Crystal & Symmetry & System & Theory & Remark & Result \\
\hline
intermediate species in the vapor-phase ligand exchange of GaHF$_2$ with BH$_3$ producing GaH$_2$F and BH$_2$F & - & singlet, with both the old and the new bonds & PW6B95-D3(BJ)//ωB97X-D3(BJ) & not checked against measurements & ΔH_298 with respect to the isolated reactants -107.0 kJ/mol \\
short-circuited RhAl(001)/Al$_{0.67}$Sc$_{0.33}$N(0001)/RhAl(001) capacitor with a wurtzite film and Rh-terminated electrodes & - & 8 cation planes thick, ordered alloy with zigzag chains of the rarer cation, CsCl-type RhAl strained to fit the film, abrupt single-domain model, polarized from bottom to top, with one N moved from the film's outermost layer into the electrode at the top interface, one per 83 Å², neutral cell & r²SCAN+rVV10 & not checked against measurements; the electrode is strained by up to 5.3% & energy to transfer that N atom into the electrode 4.51 eV; defect-to-bottom-electrode electron transfer (Bader, electrode atoms only) -0.15; defect-induced change in total Bader electron population of the top electrode's host atoms -0.57; Bader charge of the displaced N -2.06 e; distance of the displaced N past the first metallic plane of the electrode 1.30 Å \\
bare β-Si$_3$N$_4$ (0001) surface & - & C atom (bonded to H and 2 C; C-C 1.38 to 1.42 Å) of intact adsorbed HfCp(NMe2)3, coverage 0.67 per nm² & r²SCAN ΔSCF on r²SCAN+rVV10 geometries & its lab check passed, but had no case like this; the surface is metastable, as it has a lower form; partly dissociated, with a bond stretched by over 18%; at best metastable, as a reacted form is lower; less sure, as electrons probably drifted into a level that the hole pulls down & C 1s BE (vs. E$_{vac}$ of the adsorbate-free surface, one-point calibration to experiment) 290.41 eV \\
the aqueous oxidation of the Si-Si bond of SiH2F-SiH3 (a cluster model of silicon) by ClO⁻ & - & 3 further explicit waters, etchant at 1 mol/L, multistep oxidation & ωB97M-V/SMD//B3LYP-D4 & this method missed its lab check; the change with temperature is unreliable; rough, as its top isn't a saddle; only the oxidant's O transfer was searched, and its Cl transfer may be much faster & ΔG‡(80 °C, largest rise from reactants or any earlier minimum) 50.9 kJ/mol; log₁₀(k$_{TST}$/s⁻¹) per bond (80 °C, [etchant] = 1 M) 5.3 \\
gas-phase dissociative electron attachment e⁻ + GeH3(OSiMe3) → GeH2(OSiMe3)⁻ + H & - & - & CCSD(T)//ωB97X-D3(BJ) & not checked against measurements & E$_{th}$ (thermochemical, 0 K) 1.57 eV \\
a-In–Ga–Zn–O with cation ratio In:Ga:Zn = 2:1:1 & - & Ga atom (bonded to 4 O; to 5 O without the defect; 2.66 Å from the defect) at an O vacancy holding two H (charge +2; as one H on metal and a hydroxyl; the missing O was bonded to 1 In, 2 Ga and 1 Zn; nearest metals Ga at 1.7 Å, Zn at 2.0 Å, In at 2.2 Å, Ga at 2.9 Å and In at 3.8 Å) & HSE06 on r²SCAN geometries & such values missed their lab check; a learned potential made the glass & gallium-71 quadrupolar coupling C_Q -30.0 MHz \\
a-In–Ga–Zn–O with cation ratio In:Ga:Zn = 1:4:1 & - & O atom (bonded to 1 In and 2 Ga; 3.36 Å from the defect) at an O vacancy (charge +2; the missing O was bonded to 2 Ga and 1 Zn; nearest metals Ga at 1.9 Å, Zn at 2.1 Å, Ga at 2.6 Å, Ga at 3.4 Å and Ga at 3.4 Å) & HSE06 on r²SCAN geometries & such values missed their lab check; a learned potential made the glass; includes a lasting rearrangement of the glass & C_Q(¹⁷O) 4.88 MHz \\
surface obtained by adding 14.5 F atoms per nm² to bare Al(111) & - & recoil ejection of F from the surface, kick along the outward normal to the F atom, which has 1 F-Al bond to the surface and is outermost, 0.83 nm² cell at 0 K, one trajectory after a recoil of 8.851 eV & r²SCAN molecular dynamics & - & normal kinetic energy of the F atom at 5.89 fs 7.11 eV; normal kinetic energy of the F atom at 12.73 fs 4.90 eV; normal kinetic energy of the F atom at 19.51 fs 3.47 eV; normal kinetic energy of the F atom at 29.21 fs 2.41 eV; normal kinetic energy of the F atom at 40.44 fs 1.89 eV; normal kinetic energy of the F atom at 52.71 fs 1.66 eV \\
rutile (TiO$_2$) & - & Ti-site Hg (Hg$_{\mathrm{Ti}}$), charge -2, atom: Ti with 6 O at 1.86 to 2.00 Å, 3.0 Å from the defect & r²SCAN ΔSCF & such values missed their lab check, which had only other elements & Ti 2p core-level shift relative to the perfect crystal -0.38 eV; initial-state contribution to the Ti 2p core-level shift relative to the perfect crystal -0.33 eV; final-state term of the Ti 2p CLS (referenced to the defect-free bulk) -0.05 eV \\
S substituting for N near the SiO$_2$/GaN interfaces on both polar faces & - & 3.9 Å into the GaN from interface 1, the Ga face, (0001), of GaN against SiO2 & r²SCAN & one site in one model; shallow levels aren't counted & defect charge q stable over the whole GaN bandgap 1 e \\
the reaction NH3* + O* → NH2* + OH* on Si/Ti-terminated Ti5Si3(0001) & - & - & harmonic transition-state theory on RPBE//rev-vdW-DF2 & the program warned about an electronic state & 300 °C reverse rate constant per site at unit coverages, log10(k/s⁻¹) 5.0 \\
a-GaZnO (Ga:Zn = 1:5) & - & O atom (bonded to 1 Ga and 3 Zn at 1.88 to 2.34 Å), defect-free, quenched sample 4 & HSE06 on r²SCAN geometries & such values missed their lab check; a learned potential made the glass; the sign means little, as η is near 1 & C_Q(¹⁷O) 3.43 MHz \\
an extra Mn atom in porous organosilicate glass (SiCOH) with two methyl groups to three Si & - & Fermi level at mid-gap & PBEsol on r²SCAN geometries & not checked against measurements; the glass is a bond-switching model; a higher charge may be more stable; no lower charge was tried & thermodynamically stable charge state 0.00 e \\
the reaction HCOOH* → HCO* + OH* on Ru(10-15) precovered with 8.9 CO per nm² & - & 1.35 nm² cell & r²SCAN+rVV10//rev-vdW-DF2 & the same calculation in rev-vdW-DF2 missed its lab check on clean surfaces' barriers; the barrier may be too high, as the path starts above the reactants' lowest state; the layer rearranges into a higher form than its reference, and a lower one may exist; the search may have missed a lower arrangement of the layer & transition-state energy relative to that on the clean surface, both referenced to the gas phase 0.91 eV \\
a-GaZnO (Ga:Zn = 2:1) & - & O atom (of a hydroxyl; neighbours Ga at 1.85 Å (which has 4 O), Ga at 2.09 Å (5 O); H at 0.987 Å; 0.99 Å from the defect) at interstitial H (charge +1; as a hydroxyl; nearest metals Ga at 2.3 Å, Ga at 2.4 Å, Ga at 2.6 Å, Zn at 2.6 Å and Zn at 3.0 Å) & HSE06 on r²SCAN geometries & such values missed their lab check; a learned potential made the glass & C_Q(¹⁷O) 6.39 MHz; quadrupole asymmetry parameter η 0.32 \\
P_Si at a Si dangling bond with two Si and one O back-bonds near the Si(001)/HfSiO$_4$ interface & - & 0.7 Å into the Si from interface 1, the upper (001) face of Si against HfSiO4 & TASK & one site in one model; shallow levels aren't counted & thermodynamically stable charge state across the entire band gap of Si 0.00 e \\
amorphous In-Ga-Zn oxide (In:Ga:Zn = 3:1:1) & - & In atom (bonded to 6 O; 3.33 Å from the defect) at an O vacancy with one H 2.9 Å away (charge -1; as H on metal; the missing O was bonded to 2 In, 1 Ga and 1 Zn; the metals nearest to the vacant site are Ga at 1.4 Å, In at 2.0 Å, In at 2.2 Å, Zn at 2.4 Å and Ga at 3.2 Å) & r²SCAN & such values missed their lab check, which had only other elements; a learned potential made the glass; the structure isn't a minimum in HSE06; it may ionize in a larger cell; metals trap two of the electrons, and in HSE06 such forms are almost never as stable as charge +1 & quadrupole coupling constant C_Q of ¹¹⁵In -152 MHz; quadrupole asymmetry parameter η 0.68 \\
bare tetragonal SrTiO3(001), TiO2-ended & - & ordered monolayer of the carboxylic acid C19H38O2 (R-COOH → RCOO* + H*, R = octadecyl, H* on a surface anion) & rev-vdW-DF2 & this kind of calculation missed its lab check & most favorable packing density by energy per molecule (3.3 or 4.95) 3.30 molecules/nm² \\
monoclinic HfO$_2$ & #14 & Hf-site La paired with Hf-site Nb (La$_{\mathrm{Hf}}$–Nb$_{\mathrm{Hf}}$), charge +1, spin 1/2, about C1 symmetry, nucleus: Hf with 7 O at 2.02 to 2.50 Å, 2.5 Å from the atom with the most spin & r²SCAN on HSE06 geometries & the isotropic part lacks core polarization & ¹⁷⁷Hf isotropic hyperfine parameter a$_{iso}$ -18.3 MHz; dipolar ¹⁷⁷Hf hyperfine coupling constant T (A∥ = a$_{iso}$ + 2T) -0.80 MHz \\
α-Al$_2$O$_3$ & - & O-site C paired with Al-site La (C$_{\mathrm{O}}$–La$_{\mathrm{Al}}$), charge 0 & r²SCAN & such values missed their lab check, which had only other elements & initial-state chemical shift of the aluminum 2p binding energy for one atom 2.2 Å from the centre of the defect, referenced to the perfect lattice -0.65 eV; initial-state Al 2p BE shift vs. pristine bulk (one atom at 2.3 Å from the defect center, lower-valued of 2 distinct environments there) -0.48 eV; initial-state chemical shift of the aluminum 2p binding energy, referenced to the perfect lattice, for the atom with the higher value of 2 distinct kinds lying 2.3 Å from the centre of the defect -0.33 eV; initial-state chemical shift of the aluminum 2p binding energy for one atom 3.6 Å from the centre of the defect, referenced to the perfect lattice 0.01 eV; initial-state chemical shift of the aluminum 2p binding energy for one atom 4.4 Å from the centre of the defect, referenced to the perfect lattice 0.45 eV \\
third transition state in the aqueous oxidation of the Si-Si bond of SiF3-SiF3 (a cluster model of silicon) by HO2⁻ & - & 3 further explicit waters, etchant at 1 mol/L, multistep oxidation; at this point: Si-O forms, Si-Si breaks, O-O breaks and 3 H transfers & ωB97M-V/SMD//B3LYP-D4 & - & Wiberg index of the scissile Si–Si bond to the leaving group 0.55; IAO-derived charge of the silicon center 1.72 e; IAO charge q(Si) of the leaving atom 1.53 e \\
ordered Hf$_{0.5}$Zr$_{0.5}$O$_2$ & #7 & Hf-site La paired with Hf-site Ti (La$_{\mathrm{Hf}}$–Ti$_{\mathrm{Hf}}$), polar orthorhombic phase, Hf and Zr in alternate (001) planes, charge 0, spin 1/2, about C1 symmetry, nucleus: Zr with 7 O at 2.03 to 2.24 Å, 3.21 Å from the atom with the most spin & r²SCAN on HSE06 geometries & hardly checked against measurements for such a metal; a lower, rearranged state exists; the isotropic part lacks core polarization; in a test radical the isotropic part was over 25% off the all-electron value & ⁹¹Zr anisotropic hyperfine coupling constant b (A∥ = a + 2b) -0.34 MHz \\
the reaction AlI3* → AlI2* + I* on Al/Ni-terminated NiAl(110) precovered with 8.5 CO per nm² & - & 0.94 nm² cell & r²SCAN+rVV10//rev-vdW-DF2 & the same calculation in rev-vdW-DF2 missed its lab check on clean surfaces' barriers & activation energy (E$_a$) relative to the adsorbed reactant state 0.72 eV \\
oxidation of the Cd–S bond in the CdS cluster model Cd(OH)(H$_2$O)$_2$-SH by H$_2$O$_2$ in aqueous solution & - & 3 further explicit waters, etchant at 1 mol/L, multistep oxidation & ωB97M-V/SMD//B3LYP-D4 & this method missed its lab check; probably too high, as this functional overestimates saddles with a long O-O bond; includes the metal's uptake of water; the metal may hold too few waters & relative Gibbs energy of TS2 at 25 °C (forming S–O, breaking Cd–S and O–O, transferring H, separated reactants = 0) 120.0 kJ/mol \\